crystal; symmetry; case; functional; remark; result
wurtzite AlN; P63mc; Y on Al's site next to a vacancy of N, in its lowest form at each charge; HSE; not checked against measurements; "relaxation volume (charge 0) 9.6 Å³; slope of the formation energy with tensile biaxial strain in the (001) plane (charge 0) -181 meV/%; slope of the formation energy with tensile strain under uniaxial stress along [100] (charge 0, minimum over orientations) -87 meV/%; slope of the formation energy with tensile strain under uniaxial stress along [100] (charge 0, maximum over orientations) -18 meV/%"
cubic AsB; F-43m; As_B–As_B center, ground-state configuration in each charge state; HSEsol; not checked against measurements; "relaxation volume (charge +1, Fermi level at the valence band top) 32.3 Å³; relaxation volume (charge +1, Fermi level at the conduction band bottom) 31.3 Å³; slope of the formation energy with tensile biaxial strain in the (001) plane (charge +1, Fermi level at the valence band top, minimum over orientations) -515 meV/%; slope of the formation energy with tensile biaxial strain in the (001) plane (charge +1, Fermi level at the valence band top, maximum over orientations) -344 meV/%; slope of the formation energy with tensile strain under uniaxial stress along [110] (charge +1, Fermi level at the valence band top, minimum over orientations) -252 meV/%; slope of the formation energy with tensile strain under uniaxial stress along [110] (charge +1, Fermi level at the valence band top, maximum over orientations) -111 meV/%"
zinc-blende GaAs; F-43m; C on As's site next to Sn on Ga's site, in its lowest form at each charge; DD-r²SCAN; -; "relaxation volume (charge 0) -16.2 Å³; slope of the formation energy with tensile biaxial strain in the (001) plane (charge 0) 87 meV/%; slope of the formation energy with tensile strain under uniaxial stress along [110] (charge 0, minimum over orientations) 39 meV/%; slope of the formation energy with tensile strain under uniaxial stress along [110] (charge 0, maximum over orientations) 46 meV/%"
4H-SiC; P63mc; As on Si's site next to Ti on Si's site, in its lowest form at each charge; HSE; "the pair may not be bound; not checked against measurements"; "relaxation volume (charge +1, Fermi level at the valence band top) 7.0 Å³; relaxation volume (charge +1, Fermi level at the conduction band bottom) 7.4 Å³; slope of the formation energy with tensile biaxial strain in the (001) plane (charge +1, Fermi level at the valence band top) -251 meV/%; slope of the formation energy with tensile strain under uniaxial stress along [100] (charge +1, Fermi level at the valence band top, minimum over orientations) -100 meV/%; slope of the formation energy with tensile strain under uniaxial stress along [100] (charge +1, Fermi level at the valence band top, maximum over orientations) -99 meV/%"